Simulation summary

| Compound | Symmetry | Case | Functional | Remark | Result |
|---|---|---|---|---|---|
| β-Si3N4(0001) with NH2 and NH coverages of 6.0 and 6.0 nm⁻² | - | band of the symmetric N-H stretch of weakly hydrogen-bonded NH2 bonded to Si (the higher in wavenumber of 2 such; 3 modes per cell) at the reacting site after the step N-H* + MoCl5 → N-MoCl4* + HCl, 1.5 nm² cell | PBEsol | such values missed their lab check in r2SCAN+rVV10; the product may have lower forms | intensity-weighted ⟨ν̃_harm⟩ 3405 cm^-1 |
| HfF4(100) | - | ligand transfer F* + B(CH3)3 → CH3* + BF(CH3)2, which hands CH3 to a top Hf atom (originally bonded to 6 F), 1.52 nm² cell | transition-state theory on ωB97M-V//r2SCAN+rVV10 | r2SCAN+rVV10 missed its lab check on barriers; the products lie above the transition state | common logarithm of the reaction frequency per free site in s⁻¹ at 150 °C, gas supplied at 1 Torr -2.0; common logarithm of the reaction frequency per free site in s⁻¹ at 250 °C, gas supplied at 1 Torr -1.8; common logarithm of the reaction frequency per free site in s⁻¹ at 350 °C, gas supplied at 1 Torr -1.6; base-10 logarithm of the forward rate constant in s⁻¹ at 150 °C, with the adsorbed state as the initial state 5.6; base-10 logarithm of the forward rate constant in s⁻¹ at 250 °C, with the adsorbed state as the initial state 6.6; base-10 logarithm of the forward rate constant in s⁻¹ at 350 °C, with the adsorbed state as the initial state 7.3 |
| SiH4 adsorbed on Co/Si-terminated CoSi(100) precovered with 20.5 Co per nm² | - | 1.17 nm² cell | rev-vdW-DF2 | it may split as it lands | d_min(Si–Co), adsorbate Si to surface Co 2.29 Å; d_min(H–Co), adsorbate H to surface Co 1.54 Å; largest Si-H bond length inside the adsorbate 1.78 Å |
| gaseous MeCH=NH | - | name: ethanimine | binary-encounter-Bethe (BEB) theory on Hartree-Fock orbitals with an ωB97M-V threshold | not checked against measurements | Maxwellian EII rate coefficient at kT_e = 2 eV 1.3e-16 m³/s; Maxwellian EII rate coefficient at kT_e = 3 eV 1.2e-15 m³/s; Maxwellian EII rate coefficient at kT_e = 5 eV 8.1e-15 m³/s; Maxwellian EII rate coefficient at kT_e = 10 eV 4.5e-14 m³/s |
| alpha-quartz SiO2 | P3221 | C on Si's site, charge +1, spin 1/2, about C1 symmetry, nucleus: Si with 4 O at 1.61 to 1.62 Å, 4.18 Å from the atom with the most spin | r2SCAN on HSE06 geometries | - | N↑ − N↓ in the atom's Voronoi cell 0.000 electrons |
| (112)[1-10] symmetric tilt grain boundary in C11b MoSi2 | - | - | r2SCAN | - | d_min(Mo-Mo) 3.16 Å; nearest-neighbor Mo-Si distance (shortest) 2.44 Å; d_min(Si-Si) 2.26 Å |
| an isolated pair of neutral Mn and Ba atoms | - | lowest electronic state found, classical scattering by the repulsive part of the potential, Mn striking Ba at rest, by laboratory energy | scalar-relativistic r2SCAN | not checked against measurements | nuclear stopping cross-section Sn(E) at E = 140 eV 246 eV Å²; nuclear stopping cross-section Sn(E) at E = 420 eV 469 eV Å²; nuclear stopping cross-section Sn(E) at E = 1400 eV 859 eV Å²; nuclear stopping cross-section Sn(E) at E = 4200 eV 1360 eV Å² |
| amorphous indium gallium oxide with an atomic In:Ga ratio of 1:5 | - | Ga atom (neighbours O at 1.80, 1.83, 1.85 and 1.86 Å; nearest metal Ga at 2.80 Å; 2.16 Å from the defect) at an O vacancy (charge +2; the missing O was bonded to 4 Ga; nearest metals Ga at 2.2 Å, Ga at 2.2 Å, Ga at 2.5 Å, Ga at 2.7 Å and Ga at 3.5 Å) | HSE06 on r2SCAN geometries | such values missed their lab check; a learned potential made the glass | C_Q(⁷¹Ga) -17.8 MHz; EFG asymmetry parameter η 0.52 |
| Al3 Ti1 | I4/mmm | lanthanum atom occupying an aluminum lattice site, the lowest of the inequivalent sites, rich limits set by the pure elements or spontaneous vacancies, ignoring other compounds | r2SCAN | not checked against measurements | dissolution energy of La from bulk La (Ti-rich) 1.96 eV; dissolution energy of La from bulk La (Al-rich) 2.54 eV |
| ordered In0.125Al0.875N | Cm | iridium atom occupying an aluminum lattice site, an ordered alloy, on the 4b site with 4 N neighbours at a mean 1.90 Å, with the pure elements as reservoirs | r2SCAN with HSE06 band edges | not checked against measurements | midgap formation energy 7.42 eV; preferred defect charge q with the electron chemical potential at mid-gap 0.00 e |
| CH3C/Ir(211) | - | 1.09 nm² cell | RPBE//rev-vdW-DF2 | a forced packing, past saturation | average formation energy per adsorbate at a coverage of 12.8 nm⁻², relative to gas-phase CH4 and H2 3.12 eV |
| decomposition of surface-bound MoOCl4 to surface-bound MoCl4 and O on Mo(321) with 10.8 coadsorbed H atoms per nm² | - | 1.11 nm² cell | rev-vdW-DF2 | the barrier may be too high, as the path starts above the reactants' lowest state; the layer rearranges into a higher form than its reference, and a lower one may exist; further bonds break past the saddle | Mo-O bond length in the transition state (breaking bond) 2.14 Å; transition-state imaginary-mode wavenumber with immobile slab atoms, sign dropped 42 cm^-1; total net Bader charge of the adsorbed species in the TS geometry -2.06 e; zero-point energy correction to the forward activation energy -0.02 eV |
| O2 adsorbed on Ru(0001) precovered with 1.9 (Cp) per nm² | - | 1.59 nm² cell | optB88-vdW//rev-vdW-DF2 | the same calculation in rev-vdW-DF2 missed its lab check on clean surfaces; an adsorbed state may be short-lived | chemisorption or physisorption energy (negative if bound) -2.45 eV |
| BH2N(C(CH3)(NCH3))(CH3) adsorbed on Ni(111) | - | - | rev-vdW-DF2 | - | C-C bond length of the adsorbed species 1.50 Å |
| cubic AlAs | - | lanthanum atom occupying an aluminum lattice site | r2SCAN | - | unpaired-spin count for q = +1 1; unpaired-spin count for q = 0 0.0 |
| L12 TaIr3 | Pm-3m | - | LAK | not checked against measurements | Fermi surface area (both spin channels included) 21.0 Å⁻²; average carrier speed at the Fermi level 8.19 ×10⁵ m/s; N(EF) 0.252 states/(eV atom) |